* magnesium oxide, oxygen vacancy adjacent to hydrogen in an interstitial position (V$_\text{O}$–H$_\text{i}$), charge +1, atom: O with 6 Mg at 2.08 to 2.14 Å, 2.9 Å from the defect: r²SCAN (remark: the H fills the vacancy) net Bader charge on O in the ground state -1.67 e, defect-induced change in the Bader charge on oxygen 0.00 e
* ordered Hf$_{0.5}$Zr$_{0.5}$O$_{2}$ (#7), substitutional carbon impurity at the oxygen site adjacent to a substitutional gallium impurity at the hafnium site (C$_\text{O}$–Ga$_\text{Hf}$), polar orthorhombic phase, alternating Hf/Zr (001) layers, charge state +3, O site coordinated by 2 Zr (2.04–2.16 Å) and 1 Hf (2.13 Å): r²SCAN Bader charge on a single O atom at 3.9 Å from the defect centre -1.34 e, Bader charge on a single O atom at 5.0 Å from the defect centre -1.32 e, Bader charge on a single O atom at 5.3 Å from the defect centre -1.31 e
* baddeleyite-type hafnium oxide, substitutional aluminum impurity at the hafnium site adjacent to lithium in an interstitial position (Al$_\text{Hf}$–Li$_\text{i}$), charge 0, atom: O with 1 Li at 2.00 Å, 1 Al at 2.01 Å and 2 Hf at 2.13 to 2.20 Å, 2.0 Å from the defect: r²SCAN net Bader charge on O in the ground state -1.44 e, defect-induced change in the Bader charge on oxygen -0.15 e
* α-cristobalite SiO$_{2}$(101) with 4.9 Q³ silanols/nm², O atom (in C6H15O6Si; bonded to H and O; accepting an H bond from O, donating an H bond to O) of the adsorbed product of the step O-Si(OEt)3* + O3 → O-Si(OEt)2(OCHMe-OOOH)* (earlier: Si(OEt)4 binds at O-H and loses OEt as EtOH), θ = 0.61 nm⁻²: r²SCAN on r²SCAN+rVV10 geometries (remark: the product may have lower forms; less sure, as electrons probably drifted into a level that the hole pulls down) Bader charge of O with the core hole (hole charge included) -0.42 e, Bader electron gain ΔN of the adsorbate in response to core ionization (overestimates the transferred charge) 0.08